Calculations on ScZrPd6 (P4/mmm) with r2SCAN meta-GGA (remark: doubtful: the average over energy may be far from the value at the Fermi level itself, and can even change the other way) yield a density of states within about 0.4 eV of the Fermi level of 0.289 states/eV per atom.

Calculations on Sn3Si2CGe4 (C2) with PET-MAD-S 1.6 (machine-learned potential) yield a bulk modulus of 74 GPa.

With mBEEF, we obtain for Mg6Sc6Zr2Ti (Fmmm) (remark: doubtful: it includes the strain energy of another functional's geometry) an energy of mixing from Mg2Sc2Zr and Mg2Sc2Ti in the I4/mmm structure of 2.708 meV/atom.

Calculations on the (101) facet of Nb5Mo4Cu (P4/mmm) (9.4 Å film) with HSE12s yield a work function of 3.5 eV.